With r2SCAN, we obtain for chromium cobalt arsenide (CrCo5As) (P4/mmm) an electrons per atom (filled shells, Cr 3d) of 5.0, a band centre from the Fermi level (filled shells, Cr 3d) of -2.91 eV, an electrons per atom (filled shells, Co 3d) of 7.8, a band centre from the Fermi level (filled shells, Co 3d) of -2.38 eV, an electrons per atom (filled shells, As 4s) of 1.6 and a band centre from the Fermi level (filled shells, As 4s) of -12.69 eV.
Calculations on TaIr4Al5 intermetallic (P4/mmm) with r2SCAN yield a shear modulus of 128 GPa, a Young's modulus of 323 GPa, a Poisson ratio of 0.26, a density of 12.8 g/cm³, a hydrostatic bulk modulus of 225 GPa and a universal anisotropy index of 0.17.
Calculations on C16H8O8Th (C2/c) with HSE06 yield a theoretical band gap of 3.87 eV.
Calculations on lithium promethium terbium selenide (Li3Pm2TbSe6) (C2/m) with r²SCAN shifted to the HSE06 gap yield a refractive index at 589 nm (perpendicular to the ab plane) of 2.58, a refractive index at 589 nm (along a) of 2.73 and a refractive index at 589 nm (along b) of 2.73.